{"compound": "amorphous phase of In-Ga-Zn-O with 1:2:1 cation stoichiometry", "system": "In atom (bonded to 5 O and 1 H; to 6 O without the defect; 2.17 Å from the defect) at interstitial H (charge -1; as H on metal; nearest metals Zn at 1.6 Å, In at 2.2 Å, Ga at 2.2 Å, Ga at 3.3 Å and Zn at 3.6 Å)", "method": "r2SCAN meta-GGA", "remark": "not checked against measurements; a learned potential made the glass; usually not the lowest form at this charge; includes a lasting rearrangement of the glass; without the cell's charged background, about 0.2 eV higher per unit of positive charge; with the core hole its sign may differ", "initial-state In 1s core-level binding energy shift relative to the In average in the defect-free film [eV]": 0.01, "initial-state contribution to the In 1s binding energy shift, referenced to the same atom with no defect present [eV]": 0.16}
{"compound": "amorphous In-Ga-Zn oxide (In:Ga:Zn = 10:1:1)", "system": "In atom (bonded to 5 O; 3.96 Å from the defect) at an O vacancy (charge +2; the missing O was bonded to 2 In, 1 Ga and 1 Zn; nearest metals Zn at 1.9 Å, In at 2.3 Å, In at 2.5 Å, Ga at 2.5 Å and Ga at 3.6 Å)", "method": "r2SCAN meta-GGA", "remark": "not checked against measurements; a learned potential made the glass; without the cell's charged background, about 0.2 eV higher per unit of positive charge; with the core hole its sign may differ", "initial-state In 1s core-level binding energy shift relative to the In average in the defect-free film [eV]": 0.48, "initial-state contribution to the In 1s binding energy shift, referenced to the same atom with no defect present [eV]": 0.23}
{"compound": "amorphous InGaZnO4 (cooled at 3 K/ps)", "system": "In atom (bonded to 5 O; 3.92 Å from the defect) at an O vacancy holding one H (charge +1; as H on metal; the missing O was bonded to 2 In and 1 Zn; nearest metals Zn at 1.8 Å, In at 2.1 Å, In at 2.1 Å, Ga at 3.3 Å and Zn at 3.5 Å)", "method": "r2SCAN meta-GGA", "remark": "not checked against measurements; a learned potential made the glass; without the cell's charged background, about 0.2 eV higher per unit of positive charge; with the core hole its sign may differ", "initial-state In 1s core-level binding energy shift relative to the In average in the defect-free film [eV]": -0.06, "initial-state contribution to the In 1s binding energy shift, referenced to the same atom with no defect present [eV]": 0.17}
{"compound": "amorphous In-Ga-O with In:Ga = 3:1", "system": "In atom (bonded to 6 O; 3.54 Å from the defect) at interstitial H (charge -1; as H on metal; nearest metals In at 1.8 Å, In at 2.2 Å, In at 2.5 Å, In at 3.0 Å and In at 3.1 Å)", "method": "r2SCAN meta-GGA", "remark": "not checked against measurements; a learned potential made the glass; usually not the lowest form at this charge; without the cell's charged background, about 0.2 eV higher per unit of positive charge; with the core hole its sign may differ", "initial-state In 1s core-level binding energy shift relative to the In average in the defect-free film [eV]": -0.53, "initial-state contribution to the In 1s binding energy shift, referenced to the same atom with no defect present [eV]": -0.04}
{"compound": "amorphous In-Ga-Zn oxide (In:Ga:Zn = 2:1:1)", "system": "In atom (bonded to 5 O; to 6 O without the defect; 2.62 Å from the defect) at an O vacancy holding one H (charge +1; as H on metal; the missing O was bonded to 3 In and 1 Zn; nearest metals Zn at 1.9 Å, In at 2.2 Å, In at 2.4 Å, In at 2.6 Å and In at 3.5 Å)", "method": "r2SCAN meta-GGA", "remark": "not checked against measurements; a learned potential made the glass; without the cell's charged background, about 0.2 eV higher per unit of positive charge; with the core hole its sign may differ", "initial-state In 1s core-level binding energy shift relative to the In average in the defect-free film [eV]": 0.02, "initial-state contribution to the In 1s binding energy shift, referenced to the same atom with no defect present [eV]": 0.12}
{"compound": "amorphous phase of In-Ga-Zn-O with 5:1:6 cation stoichiometry", "system": "In atom (bonded to 5 O and 1 H; to 5 O without the defect; 2.04 Å from the defect) at interstitial H (charge -1; as H on metal; nearest metals Zn at 1.6 Å, In at 2.0 Å, Zn at 3.0 Å, Ga at 3.1 Å and Zn at 3.2 Å)", "method": "r2SCAN meta-GGA", "remark": "not checked against measurements; a learned potential made the glass; usually not the lowest form at this charge; without the cell's charged background, about 0.2 eV higher per unit of positive charge; with the core hole its sign may differ", "initial-state In 1s core-level binding energy shift relative to the In average in the defect-free film [eV]": -0.01, "initial-state contribution to the In 1s binding energy shift, referenced to the same atom with no defect present [eV]": 0.01}
{"compound": "amorphous In-Ga-O with In:Ga = 1:1", "system": "In atom (bonded to 6 O; 2.74 Å from the defect) at interstitial H (charge +1; as a hydroxyl; nearest metals In at 2.6 Å, In at 2.7 Å, In at 2.7 Å, In at 3.0 Å and Ga at 3.0 Å)", "method": "r2SCAN meta-GGA", "remark": "not checked against measurements; a learned potential made the glass; includes a lasting rearrangement of the glass; without the cell's charged background, about 0.2 eV higher per unit of positive charge; with the core hole its sign may differ", "initial-state In 1s core-level binding energy shift relative to the In average in the defect-free film [eV]": 0.14, "initial-state contribution to the In 1s binding energy shift, referenced to the same atom with no defect present [eV]": -0.04}
{"compound": "amorphous In-Ga-O with In:Ga = 2:1", "system": "In atom (with a share of the trapped electrons; neighbours O at 2.09, 2.25, 2.35, 2.40, 2.42 and 2.46 Å; nearest metal In at 2.90 Å; 6.41 Å from the defect) at interstitial H (charge -1; as a hydroxyl; nearest metals Ga at 2.3 Å, In at 2.6 Å, Ga at 2.7 Å, In at 3.0 Å and Ga at 3.5 Å)", "method": "r2SCAN meta-GGA", "remark": "not checked against measurements; a learned potential made the glass; it may ionize in a larger cell; metals trap two of the electrons, and in HSE06 such forms are almost never as stable as charge +1; includes a lasting rearrangement of the glass; without the cell's charged background, about 0.2 eV higher per unit of positive charge; with the core hole its sign may differ", "initial-state In 1s core-level binding energy shift relative to the In average in the defect-free film [eV]": 0.17, "initial-state contribution to the In 1s binding energy shift, referenced to the same atom with no defect present [eV]": 0.19}
{"compound": "amorphous In-Zn-O with In:Zn = 2:1", "system": "In atom (bonded to 5 O; 3.09 Å from the defect) at interstitial H (charge -1; as a hydroxyl; nearest metals In at 2.5 Å, In at 2.8 Å, In at 2.8 Å, In at 3.1 Å and In at 3.4 Å)", "method": "r2SCAN meta-GGA", "remark": "not checked against measurements; a learned potential made the glass; metals trap two of the electrons, and in HSE06 such forms are almost never as stable as charge +1; includes a lasting rearrangement of the glass; without the cell's charged background, about 0.2 eV higher per unit of positive charge; with the core hole its sign may differ", "initial-state In 1s core-level binding energy shift relative to the In average in the defect-free film [eV]": -0.14, "initial-state contribution to the In 1s binding energy shift, referenced to the same atom with no defect present [eV]": -0.02}
{"compound": "amorphous In-Zn-O with In:Zn = 1:3", "system": "In atom (neighbours O at 2.09, 2.12, 2.13, 2.14 and 2.15 Å; nearest metal Zn at 2.96 Å), melt-quench model no. 4, without defects", "method": "r2SCAN meta-GGA", "remark": "not checked against measurements; a learned potential made the glass", "initial-state In 1s core-level binding energy shift relative to the In average in the defect-free film [eV]": -0.28}
{"compound": "amorphous phase of In-Ga-Zn-O with 3:1:1 cation stoichiometry", "system": "In atom (bonded to 6 O; 3.92 Å from the defect) at an O vacancy holding one H (charge -1; as H on metal; the missing O was bonded to 2 In and 2 Zn; nearest metals Ga at 1.6 Å, In at 1.6 Å, Zn at 2.1 Å, Ga at 3.2 Å and Zn at 3.4 Å)", "method": "r2SCAN meta-GGA", "remark": "not checked against measurements; a learned potential made the glass; it may ionize in a larger cell; metals trap two of the electrons, and in HSE06 such forms are almost never as stable as charge +1; without the cell's charged background, about 0.2 eV higher per unit of positive charge; with the core hole its sign may differ", "initial-state In 1s core-level binding energy shift relative to the In average in the defect-free film [eV]": -0.39, "initial-state contribution to the In 1s binding energy shift, referenced to the same atom with no defect present [eV]": 0.03}
{"compound": "amorphous phase of In-Ga-Zn-O with 2:1:2 cation stoichiometry", "system": "In atom (bonded to 6 O; 3.84 Å from the defect) at an O vacancy (charge 0; the missing O was bonded to 3 In and 1 Ga; nearest metals Ga at 1.8 Å, In at 2.0 Å, In at 2.4 Å, In at 2.5 Å and Ga at 3.5 Å)", "method": "r2SCAN meta-GGA", "remark": "not checked against measurements; a learned potential made the glass; with the core hole its sign may differ", "initial-state In 1s core-level binding energy shift relative to the In average in the defect-free film [eV]": 0.00, "initial-state contribution to the In 1s binding energy shift, referenced to the same atom with no defect present [eV]": -0.08}
{"compound": "amorphous phase of In-Ga-Zn-O with 4:2:3 cation stoichiometry", "system": "In atom (neighbours O at 2.09, 2.14, 2.16, 2.16, 2.29 and 2.33 Å; nearest metal Zn at 2.99 Å), melt-quench model no. 3, without defects", "method": "r2SCAN meta-GGA", "remark": "not checked against measurements; a learned potential made the glass", "initial-state In 1s core-level binding energy shift relative to the In average in the defect-free film [eV]": -0.43}
{"compound": "amorphous In-Ga-O with In:Ga = 1:5", "system": "In atom (bonded to 6 O; 3.99 Å from the defect) at an O vacancy (charge 0; the missing O was bonded to 2 In and 2 Ga; nearest metals In at 2.0 Å, In at 2.0 Å, Ga at 2.1 Å, Ga at 2.5 Å and Ga at 3.1 Å)", "method": "r2SCAN meta-GGA", "remark": "not checked against measurements; a learned potential made the glass; with the core hole its sign may differ", "initial-state In 1s core-level binding energy shift relative to the In average in the defect-free film [eV]": -0.34, "initial-state contribution to the In 1s binding energy shift, referenced to the same atom with no defect present [eV]": -0.02}
{"compound": "amorphous phase of In-Ga-Zn-O with 2:3:1 cation stoichiometry", "system": "In atom (bonded to 5 O; 2.50 Å from the defect) at interstitial H (charge -1; as a hydroxyl; nearest metals Zn at 2.4 Å, In at 2.5 Å, In at 2.5 Å, In at 2.6 Å and In at 2.9 Å)", "method": "r2SCAN meta-GGA", "remark": "not checked against measurements; a learned potential made the glass; metals trap two of the electrons, and in HSE06 such forms are almost never as stable as charge +1; includes a lasting rearrangement of the glass; without the cell's charged background, about 0.2 eV higher per unit of positive charge; with the core hole its sign may differ", "initial-state In 1s core-level binding energy shift relative to the In average in the defect-free film [eV]": -0.07, "initial-state contribution to the In 1s binding energy shift, referenced to the same atom with no defect present [eV]": -0.14}
{"compound": "amorphous In-Zn-O with In:Zn = 1:5", "system": "In atom (bonded to 5 O; 3.81 Å from the defect) at an O vacancy holding two H (charge 0; as two H on metals; the missing O was bonded to 3 In; nearest metals In at 2.0 Å, In at 2.3 Å, In at 2.8 Å, Zn at 3.5 Å and Zn at 3.6 Å)", "method": "r2SCAN meta-GGA", "remark": "not checked against measurements; a learned potential made the glass; with the core hole its sign may differ", "initial-state In 1s core-level binding energy shift relative to the In average in the defect-free film [eV]": 0.03, "initial-state contribution to the In 1s binding energy shift, referenced to the same atom with no defect present [eV]": 0.06}
{"compound": "amorphous In-Ga-O with In:Ga = 1:2", "system": "In atom (bonded to 5 O; 2.74 Å from the defect) at an O vacancy holding one H (charge +1; as H on metal; the missing O was bonded to 2 In and 2 Ga; nearest metals Ga at 1.8 Å, Ga at 2.2 Å, In at 2.3 Å, In at 2.7 Å and Ga at 3.5 Å)", "method": "r2SCAN meta-GGA", "remark": "not checked against measurements; a learned potential made the glass; includes a lasting rearrangement of the glass; without the cell's charged background, about 0.2 eV higher per unit of positive charge; with the core hole its sign may differ", "initial-state In 1s core-level binding energy shift relative to the In average in the defect-free film [eV]": 0.08, "initial-state contribution to the In 1s binding energy shift, referenced to the same atom with no defect present [eV]": 0.10}
{"compound": "amorphous In-Zn-O with In:Zn = 1:1", "system": "In atom (bonded to 5 O; 3.91 Å from the defect) at an O vacancy (charge 0; the missing O was bonded to 1 In and 3 Zn; nearest metals In at 1.5 Å, Zn at 1.7 Å, Zn at 2.4 Å, Zn at 2.4 Å and In at 3.4 Å)", "method": "r2SCAN meta-GGA", "remark": "not checked against measurements; a learned potential made the glass; with the core hole its sign may differ", "initial-state In 1s core-level binding energy shift relative to the In average in the defect-free film [eV]": -0.24, "initial-state contribution to the In 1s binding energy shift, referenced to the same atom with no defect present [eV]": 0.00}
{"compound": "amorphous phase of In-Ga-Zn-O with 3:2:1 cation stoichiometry", "system": "In atom (bonded to 5 O and 1 H; to 6 O without the defect; 1.79 Å from the defect) at an O vacancy holding one H (charge -1; as H on metal; the missing O was bonded to 2 In and 2 Ga; nearest metals In at 2.0 Å, In at 2.3 Å, Ga at 2.3 Å, Ga at 2.3 Å and In at 2.9 Å)", "method": "r2SCAN meta-GGA", "remark": "not checked against measurements; a learned potential made the glass; it may ionize in a larger cell; metals trap two of the electrons, and in HSE06 such forms are almost never as stable as charge +1; without the cell's charged background, about 0.2 eV higher per unit of positive charge; with the core hole its sign may differ", "initial-state In 1s core-level binding energy shift relative to the In average in the defect-free film [eV]": 0.08, "initial-state contribution to the In 1s binding energy shift, referenced to the same atom with no defect present [eV]": 0.21}
{"compound": "In2O3 (amorphous)", "system": "In atom (neighbours O at 2.12, 2.15, 2.30, 2.33, 2.39 and 2.54 Å; H at 1.84 Å; nearest metal In at 3.14 Å; 1.84 Å from the defect) at an O vacancy holding two H (charge 0; as two H on metals; the missing O was bonded to 4 In; nearest metals In at 2.0 Å, In at 2.2 Å, In at 2.3 Å, In at 2.6 Å and In at 3.7 Å)", "method": "r2SCAN meta-GGA", "remark": "not checked against measurements; a learned potential made the glass; with the core hole its sign may differ", "initial-state In 1s core-level binding energy shift relative to the In average in the defect-free film [eV]": 0.47, "initial-state contribution to the In 1s binding energy shift, referenced to the same atom with no defect present [eV]": -0.07}
{"compound": "amorphous phase of In-Ga-Zn-O with 3:1:2 cation stoichiometry", "system": "In atom (bonded to 5 O; 2.97 Å from the defect) at interstitial H (charge -1; as H on metal; nearest metals In at 1.7 Å, Ga at 2.9 Å, In at 3.0 Å, In at 3.4 Å and In at 3.4 Å)", "method": "r2SCAN meta-GGA", "remark": "not checked against measurements; a learned potential made the glass; usually not the lowest form at this charge; without the cell's charged background, about 0.2 eV higher per unit of positive charge; with the core hole its sign may differ", "initial-state In 1s core-level binding energy shift relative to the In average in the defect-free film [eV]": 0.17, "initial-state contribution to the In 1s binding energy shift, referenced to the same atom with no defect present [eV]": 0.07}
{"compound": "amorphous phase of In-Ga-Zn-O with 1:1:2 cation stoichiometry", "system": "In atom (bonded to 5 O; 2.49 Å from the defect) at interstitial H (charge +1; as a hydroxyl; nearest metals In at 2.5 Å, Zn at 2.5 Å, In at 2.7 Å, In at 2.7 Å and Zn at 2.7 Å)", "method": "r2SCAN meta-GGA", "remark": "not checked against measurements; a learned potential made the glass; without the cell's charged background, about 0.2 eV higher per unit of positive charge; with the core hole its sign may differ", "initial-state In 1s core-level binding energy shift relative to the In average in the defect-free film [eV]": 0.18, "initial-state contribution to the In 1s binding energy shift, referenced to the same atom with no defect present [eV]": 0.31}
{"compound": "amorphous In-Ga-Zn oxide (In:Ga:Zn = 5:1:3)", "system": "In atom (bonded to 5 O and 1 H; to 5 O without the defect; 1.89 Å from the defect) at an O vacancy holding two H (charge 0; as two H on metals; the missing O was bonded to 3 In and 1 Zn; nearest metals In at 2.0 Å, In at 2.5 Å, Zn at 2.5 Å, In at 2.7 Å and In at 2.8 Å)", "method": "r2SCAN meta-GGA", "remark": "not checked against measurements; a learned potential made the glass; includes a lasting rearrangement of the glass; with the core hole its sign may differ", "initial-state In 1s core-level binding energy shift relative to the In average in the defect-free film [eV]": 0.50, "initial-state contribution to the In 1s binding energy shift, referenced to the same atom with no defect present [eV]": 0.81}